crystal, symmetry, theory, result
Sr4AlTaO8, Cmmm, r²SCAN, bulk modulus 138 GPa
gadolinium orthothiophosphate (GdPS4), "I41/acd, No. 142", r²SCAN, mean Bader basin volume (Gd) 17.1 Å³; mean Bader basin volume (P) 9.9 Å³; mean Bader basin volume (S) 28.2 Å³
F6HgNaRh, "P-31c, No. 163", r2SCAN shifted to the HSE06 gap, refractive index at 589 nm (across c) 1.75; refractive index at 589 nm (along c) 1.74
gallium sesquiselenide (Ga2Se3), "I41md, No. 109", r2SCAN+rVV10, mean Bader basin volume (Ga) 14.6 Å³; mean Bader basin volume (Se) 35.9 Å³